Calculated properties

tetragonal CaLa2Bi9 (#123) / PBEsol / density of states N(E) averaged over approximately E_F ± 0.4 eV 0.532 states/eV per atom
Sc8P3S4 (C2/m), neutral S vacancy (site 3 of 3), 30-atom cell / LDA / density of states N(E) averaged over approximately E_F ± 0.4 eV 0.481 states/eV per atom
NbW3S3Se5 (Pm), neutral Se vacancy (site 4 of 5), 24-atom cell / rVV10 (remark: doubtful: the average over energy may be far from the value at the Fermi level itself, and can even change the other way) / density of states N(E) averaged over approximately E_F ± 0.4 eV 0.218 states/eV per atom
orthorhombic Ba2CuGa7 (#35), Ge substitutional on Ga (site 1 of 5), 1/21 substitution / BEEF-vdW (remark: doubtful) / density of states N(E) averaged over approximately E_F ± 0.4 eV 0.342 states/eV per atom
cubic YRuIn3 (#221), Pt substitutional on Ru, 1/6 substitution / SOGGA / density of states N(E) averaged over approximately E_F ± 0.4 eV 0.448 states/eV per atom
trigonal Ta4Nb4CN3 (#156), neutral N vacancy (site 1 of 3), supercell size: 48 atoms / r²SCAN / density of states N(E) averaged over approximately E_F ± 0.4 eV 0.460 states/eV per atom
Cs2KTiF6 (Fm-3m) / PBEsol / density of states N(E) averaged over approximately E_F ± 0.4 eV 0.420 states/eV per atom / spin polarization near the Fermi level 99.59 % / largest local magnetic moment (spin contribution) 0.759 μ_B
tetragonal Sr2Au3AgGa4 (#115), neutral Au vacancy (5-fold site), supercell size: 30 atoms / r²SCAN+rVV10 / density of states N(E) averaged over approximately E_F ± 0.4 eV 0.430 states/eV per atom
tetragonal WTi3C4 (#139), Re substitutional on W, 1/4 substitution / HSE06 / density of states N(E) averaged over approximately E_F ± 0.4 eV 0.212 states/eV per atom
orthorhombic Mg4LaCePtCu (#38) / HSE06 / density of states N(E) averaged over approximately E_F ± 0.4 eV 0.449 states/eV per atom / spin polarization near the Fermi level 2.84 % / largest local magnetic moment (spin contribution) 0.999 μ_B
tetragonal Pd2CuIn (#123), neutral Cu-on-Pd antisite defect, supercell size: 32 atoms / r²SCAN+SOC / density of states N(E) averaged over approximately E_F ± 0.4 eV 0.262 states/eV per atom
Pt2S3 (R-3m) / LDA / density of states N(E) averaged over approximately E_F ± 0.4 eV 0.252 states/eV per atom
Sn3Pb5S2Se4Te2 (I4/mmm) / r²SCAN / density of states N(E) averaged over approximately E_F ± 0.4 eV 0.051 states/eV per atom
Hf4C2SbTe (P-6m2) / HSE06 / density of states N(E) averaged over approximately E_F ± 0.4 eV 0.249 states/eV per atom
tetragonal TaWCr2 (#123) / r²SCAN+rVV10 / density of states N(E) averaged over approximately E_F ± 0.4 eV 0.592 states/eV per atom
Sc7Cl12 (R-3) / r²SCAN+SOC / density of states N(E) averaged over approximately E_F ± 0.4 eV 0.718 states/eV per atom
orthorhombic Ca3La3Sn4 (#38) / BEEF-vdW / density of states N(E) averaged over approximately E_F ± 0.4 eV 0.658 states/eV per atom
hexagonal ZrNiGa (#189) / r²SCAN+SOC / density of states N(E) averaged over approximately E_F ± 0.4 eV 0.434 states/eV per atom
tetragonal Mg2ScTiRh2Pt2 (#111) / AM05 / density of states N(E) averaged over approximately E_F ± 0.4 eV 0.564 states/eV per atom
Ba2PdCuAl6 (R-3m), neutral Al vacancy, 40-atom cell / PBEsol / density of states N(E) averaged over approximately E_F ± 0.4 eV 0.355 states/eV per atom
rhombohedral In3Se2S2 (#160), neutral In vacancy (site 2 of 4), supercell size: 28 atoms / HSE06 / density of states N(E) averaged over approximately E_F ± 0.4 eV 0.130 states/eV per atom
orthorhombic indium monobismuthide (#64), neutral In vacancy, supercell size: 32 atoms / WC / density of states N(E) averaged over approximately E_F ± 0.4 eV 0.552 states/eV per atom
monoclinic Cu12As4PS15 (#8) / PBEsol / density of states N(E) averaged over approximately E_F ± 0.4 eV 0.281 states/eV per atom
monoclinic Sc3Zr (#12), neutral Zr vacancy, supercell size: 32 atoms / HSE03+SOC / density of states N(E) averaged over approximately E_F ± 0.4 eV 1.318 states/eV per atom